Computed values

At the r2SCAN+rVV10 level, monoclinic Cr₂SnBi₄ (P2₁/m) shows a maximum atomic magnetic moment μ_max of 3.15 Bohr magnetons, a volume magnetization μ0M of 0.00 T and a magnitude of the spin polarisation of the Fermi-level density of states of 0.00 %. At the r2SCAN+U level, trigonal BaFe₈In₄V₂O₂₄ (P3̄m1) shows a maximum atomic magnetic moment μ_max of 3.87 Bohr magnetons, a volume magnetization μ0M of 0.00 T and a lowest energy among non-FM spin configurations, referenced to FM of -179 meV per magnetic atom. At the r2SCAN+U level, monoclinic Ti₂IrO₆ (P2₁/c) shows a maximum atomic magnetic moment μ_max of 0.27 Bohr magnetons, a volume magnetization μ0M of 0.00 T, a magnitude of the spin polarisation of the Fermi-level density of states of 0.00 % and a lowest energy among non-FM spin configurations, referenced to FM of -6 meV per magnetic atom. According to HSE06+D3, cubic MgCr₂Te₄ (Fd3̄m) has a maximum atomic magnetic moment μ_max of 3.21 Bohr magnetons, a volume magnetization μ0M of 0.38 T and a lowest energy among non-FM spin configurations, referenced to FM of 15 meV per magnetic atom. At the DFT (r2SCAN) level, rhombohedral Sc₂V₆Ru₁₆ZnGe₃Sb₄ (R3̄m) shows a maximum atomic magnetic moment μ_max of 1.06 Bohr magnetons, a volume magnetization μ0M of 0.00 T and a lowest energy among non-FM spin configurations, referenced to FM of -2 meV per magnetic atom. At the DFT (r2SCAN) level, rhombohedral Fe₂Ru₄AlGe (R3̄m) (remark: the magnetic order is undecided) shows a maximum atomic magnetic moment μ_max of 3.13 Bohr magnetons, a volume magnetization μ0M of 0.82 T, a magnitude of the spin polarisation of the Fermi-level density of states of 71 % and a lowest energy among non-FM spin configurations, referenced to FM of 3 meV per magnetic atom. At the DFT (r2SCAN) level, monoclinic Fe₂(P₂O₇)Cl₂ (C2) shows a maximum atomic magnetic moment μ_max of 3.76 Bohr magnetons, a volume magnetization μ0M of 0.00 T and a lowest energy among non-FM spin configurations, referenced to FM of -18 meV per magnetic atom. According to r2SCAN+rVV10, triclinic Co₃AsP (P1) has a maximum atomic magnetic moment μ_max of 1.29 Bohr magnetons, a volume magnetization μ0M of 0.00 T and a magnitude of the spin polarisation of the Fermi-level density of states of 0.00 %.